{"compound": "AlAg₂Pd₂", "space_group": "I4/mmm", "method": "HSE06", "remark": "doubtful: it includes the strain energy of another functional's geometry", "E_f [eV atom⁻¹]": -0.6}
{"compound": "Mo₂W₃Nb₄ (101̄0) surface", "space_group": "P3̄m1", "system": "3.9 Å thick film", "method": "r²SCAN+SOC", "WF [eV]": 4.1}
{"compound": "CaPdZnGa", "space_group": "R3m", "system": "(11-20) surface, 8.7 Å film", "method": "PBEsol", "WF [eV]": 3.9}
{"compound": "AuWTa₂", "space_group": "Ama2", "method": "PET-OMAD-S (machine-learned potential)", "B0 [GPa]": 219}
{"compound": "Pb₂MgSSe₂ (100) surface", "space_group": "Imm2", "system": "6.1 Å thick film", "method": "HSE06", "theoretical energy gap [eV]": 0.2}
{"compound": "Pb₇S₅SeTe", "space_group": "Cm", "system": "neutral missing sulfur atom (VS) (site 3 of 5), 42-atom supercell, referenced to the pure elements", "method": "r²SCAN+rVV10", "defect formation energy [eV]": 2.6}
{"compound": "Ca5ZnIn4", "space_group": "P4/mmm", "system": "(110) surface, 10.7 Å film", "method": "r²SCAN", "minimum atomic pair distance r_min [Å]": 3.040}
{"compound": "AgY₂Se (001) surface", "space_group": "Cmcm", "system": "6.2 Å thick film", "method": "HISS", "WF [eV]": 3.0}